Computed values

Task: estimate the r2SCAN result for Ti4CoSe8 (space group C2/m, #12).
Answer: site moments (Co) 1.90 μB

Task: estimate the r2SCAN result for Rh4La2GeSb3 (space group P-4m2, #115).
Answer: magnetisation 0.041 T and spin polarisation at Fermi level 14 %

Q: What does r²SCAN+rVV10 give for C7H6ClN5 (space group P21/c, #14)?
A: The electron density of states mass is 4.9 m_e, the effective density of conduction states at 300 K is 2.7e+20 per cm³, the distance to the next conduction band is 0.00 eV, the hole mass is 12 m_e, the hole density of states mass is 11 m_e and the effective density of valence states at 300 K is 9.6e+20 per cm³.

Task: estimate the r2SCAN result for IrRuTiMg (space group F-43m, #216) (remark: metallic, and in good metals electrons carry most of the heat).
Answer: bulk over shear modulus 2.17, longitudinal sound speed 5.53 km/s, transverse sound speed 2.96 km/s, mean sound speed 3.30 km/s, Debye temperature 403 K and minimum lattice thermal conductivity 1.1 W/(m K)

Q: What does HSE06 give for Bi3LuO4Cl4 (space group Amm2, #38)?
A: The calculated least direct gap is 3.85 eV, the calculated band gap with spin-orbit coupling is 3.40 eV and the calculated least direct gap with spin-orbit coupling is 3.40 eV.

Task: estimate the r2SCAN result for Zr6CoPd (space group I4/mmm).
Answer: magnetisation 0.054 T and spin polarisation at Fermi level -9 %

Task: estimate the r²SCAN+U result for ScMnSr2O6 (space group Fm-3m, #225).
Answer: absorption of a small sphere in water (400 to 700 nm) 0.60 μm²/μm³ and absorption of a small sphere in water (700 to 1350 nm) 8.9 μm²/μm³

Q: What does r2SCAN give for Zn4Ni4Sr3 (space group I-43m, #217)?
A: The elastic constant (C11) is 109 GPa, the elastic constant (C12) is 47.2 GPa and the elastic constant (C44) is 30.1 GPa.